First-principles data

A 2D sheet of SSeZr in P3m1 (1L) was studied in r²SCAN, where its harmonic average of the effective mass of holes over crystal directions equals 0.232 m₀. Within PBE, a (100)-oriented Hg$_5$Se$_2$Te$_3$ surface in C2 (film thickness 10.3 Å) (remark: doubtful: the cells may differ in a second way, such as a distortion that only some of them made, so their differences needn't come from the stated change) is found to have an EA of 4.29 eV.